Calculated properties

Co diffusion along the coincidence interface of Cu(111) with two sheets of graphene, 12:13 coincidence cell, 16.1° rotation, graphene strained -1.5% and -1.5%
functional: RPBE+D4
remark: the same calculation in r2SCAN missed its lab check; an idealized interface
ΔE<sub>sub</sub> of Co relative to the most stable Co state there: 0.00 eV
relative stability of the Co_Cu–V_Cu pair (energy above the most stable Co state there): 1.16 eV